DFT results

Within HSE06@PBE, a (001) film of LiI (about 15 Å thick) is found to have a calculated band gap of 5.2 eV. Within r2SCAN, Zn substituting for Al (10-fold site) in La3Al11 (Immm) (4.55% Zn) is found to have an a-axis lattice constant of 4.419 Å, a length of lattice vector b of 10.13 Å, a c of 13.05 Å, a doped-site bond distance d_avg, averaged over the 10 nearest neighbours of 2.925 Å and a relative variation of the volume per atom of -0.349 %. Hf2ZrTi3H6 (Pm) was studied in vdW-DF-cx, where its DOS within ~0.4 eV of EF equals 0.577 states/eV per atom and its mixing energy relative to ZrTiH2 and HfTiH2 in the Pm structure equals 2.089 meV/atom. NbTi3N4(11-20) surface (R-3m) (4.5 Å slab) was studied in PET-OMat-S (machine-learned potential), where its γ_surf equals 2.5 J/m2. PdNi (R-3m) was studied in PBE, where its total magnetic moment per atom equals 0.5 μB per atom. Experiment gives TiO2 (phase not stated) an ionisation energy of 7.3 eV. Within BLYP, the (100) surface of TiO2(B) (C2/m) (5.8 Å film) is found to have an ionization energy of 7.6 eV. ZnHgCdSe3(11-20) surface (P3m1) (10.5 Å slab) was studied in HSE06, where its calculated lowest direct bandgap equals 1.871 eV. Within PBE+D3(BJ), a two-dimensional structure of Hf3S4Se2 (Cm) (2-layer slab) is found to have a cleaving energy of 0.4 J/m2. A neutral missing C atom in GeSiCSn (P6_3mc) (32 atoms/cell) was studied in r2SCAN, where its DOS within ~0.4 eV of EF equals 0.126 states/eV per atom. Within r2SCAN, Ti at the Sc position in ScLa3Ge3 (P-6m2) (1 of 4 replaced) (remark: doubtful) is found to have a substitutional energy of 0.8 eV. The (010) surface of In3Al2GaP3As3 (Cm) (12.3 Å film) was studied in PBEsol, where its E_vac − E_CBM equals 4.1 eV. Te2As2S(010) surface (C2/m) (5.8 Å slab) was studied in PBE, where its calculated band gap equals 0.0 eV.